crystal; system; functional; remark; result
the gas-phase dissociative electron attachment e⁻ + SiCl4(NHMe2) → SiCl3(NHMe2) + Cl⁻; -; CCSD(T)//ωB97X-D3(BJ); not checked against measurements; thermochemical threshold energy at 0 K 0.73 eV
non-crystalline SiO2 layer over a non-crystalline InGaZnO4 underlayer; "added Cl atom (bonded to 1 Zn at 2.43 Å and 2 In at 2.72 to 2.75 Å; 2.5 Å into the amorphous InGaZnO4 from the interface) at an O vacancy with added Cl (charge +1; 2.5 Å into the amorphous InGaZnO4 from the interface) in a stack"; r2SCAN ΔSCF on HSE06 geometries; "atoms' shifts narrowly missed their lab check; one small model of the interface; includes a wider rearrangement of the stack"; core-level Cl 2p3/2 binding energy (from the valence band maximum of amorphous InGaZnO4, calibrated to one measured line) 197.60 eV
α-cristobalite SiO2(101) with 4.9 single silanols per nm²; "reaction Hf-O-H* + ZrCl4 → Hf-O-ZrCl3* + HCl (next cycle's ligand exchange; following O-H* + HfCl4 → O-HfCl3* + HCl and then O-HfCl3* + H2O → O-HfCl2(OH)* + HCl and then O-HfCl2(OH)* + H2O → O-HfCl(OH)2* + HCl and then O-HfCl(OH)2* + H2O → O-Hf(OH)3* + HCl; the grafted Hf is bonded to one O and one OH of the surface), 1.63 nm² cell"; r2SCAN+rVV10; -; "zero-point correction to the activation barrier (from the adsorbed state) -0.09 eV; zero-point correction to the adsorption energy before reaction 0.02 eV"
interstitial H in amorphous Ga-Sn-Zn oxide (Ga:Sn:Zn = 1:2:4); mean over 3 sites with 1 Ga + 1 Zn around the site, Fermi level at the conduction band minimum, against ½H2; HSE06 hybrid DFT; "a learned potential made the glass; not checked against measurements"; formation energy (charge -1, counting only the hydride at -1) 0.93 eV
dissociation of adsorbed CH3C(CH)OH into adsorbed CH3C(CH)O and H on the Al/Ru-terminated RuAl(110) surface; -; rev-vdW-DF2; this method missed its lab check; activation barrier from the adsorbed reactant 0.56 eV
OH-covered bixbyite In2O3(111), bridging OH site density 3.4 per nm²; "reaction O-GaCl2* + H2O → O-GaCl(OH)* + HCl (co-reactant's ligand exchange; following O-H* + GaCl3 → O-GaCl2* + HCl; the grafted Ga is bonded to one O and one OH of the surface), surface supercell of 1.78 nm²"; transition-state theory on HSE06-D3(BJ)//r2SCAN+rVV10; "r2SCAN+rVV10 missed its lab check on barriers; a lower path may exist; the barrier may be largely the molecule's release from another site; the products lie above the transition state"; "log10 of the rate of crossing the barrier in s⁻¹ (from the gas at 1 Torr, per free site, 200 °C) -0.7; log10 of the rate of crossing the barrier in s⁻¹ (from the gas at 1 Torr, per free site, 300 °C) 0.0; log10 of the rate of crossing the barrier in s⁻¹ (from the gas at 1 Torr, per free site, 400 °C) 0.5; log10 of the rate constant of crossing the barrier in s⁻¹ (from the adsorbed state, 100 °C) -3.6; log10 of the rate constant of crossing the barrier in s⁻¹ (from the adsorbed state, 200 °C) 0.2; log10 of the rate constant of crossing the barrier in s⁻¹ (from the adsorbed state, 300 °C) 2.6"
amorphous 2:1:1 indium-gallium-zinc oxide; "O atom (bonded to 4 In; 3.34 Å from the defect) at an O vacancy holding one H (charge -1; as H on metal; the missing O was bonded to 1 In, 2 Ga and 1 Zn; nearest metals Ga at 1.6 Å, Ga at 1.6 Å, Zn at 2.1 Å, In at 2.1 Å and In at 3.7 Å)"; LAK on r2SCAN geometries; "such values missed their lab check; a learned potential made the glass; it may ionize in a larger cell; metals trap two of the electrons, and in HSE06 such forms are almost never as stable as charge +1"; quadrupole coupling C_Q of ¹⁷O -2.35 MHz
single tungsten adatom on copper (110) subjected to 3% in-plane biaxial compression; -; transition-state theory on r2SCAN+rVV10; "not checked against measurements; the adatom is metastable, as it's lower once it enters or rearranges the surface; the adatom is partly embedded, or the surface buckles under it; the prefactor is assumed, and may be tenfold off; only a scale, as the barrier is under 3 kT"; rate per path of exchange with a surface atom (400 °C) 5.7e+11 s⁻¹